Calculations on LuNi2Si2 (I4/mmm, No. 139) (+1% uniaxial strain parallel to [100]) with PBEsol yield a density of states within about 0.2 eV of the Fermi level of 0.594 states/eV per atom, an energy relative to the unstrained cell of 0.775 meV/atom and a uniaxial stress, positive in tension of 1.889 GPa. With BEEF-vdW, we obtain for Cl2Cs2KO4Rb (Cm, No. 8) a calculated band gap of 0.00 eV. Calculations on CaLuLiS3 (C2/m) with GAM (remark: doubtful: it includes the strain energy of another functional's geometry) yield an energy of formation of -1.55 eV/atom. With vdW-DF-cx, we obtain for AgLiMgO2 (C2/m, No. 12) (keeping the KLiMgO2 lattice) a density of states within about 0.2 eV of the Fermi level of 0.157 states/eV per atom. Calculations on Ti3Ru (Pm-3n) with rMS-RPBEl yield an energy of formation of -0.27 eV/atom. Calculations on Al5As3Sb2 (I-4m2, No. 119) with PBEsol yield a hole mass (harmonic mean over directions) of 0.215 m_e, a shear modulus (Hill average) of 34.20 GPa, a Young's modulus (Hill average) of 87.02 GPa, an elastic constant C11 of 116.8 GPa and an elastic constant C12 of 27.29 GPa. With HSE06, we obtain for YMoN3 (Ama2) (+1.5% biaxial strain in the (010) plane) a calculated band gap of 1.98 eV. With r²SCAN, we obtain for NbO10TaV2 (Amm2, No. 38) a hole mass (harmonic mean over directions) of 1.669 m_e.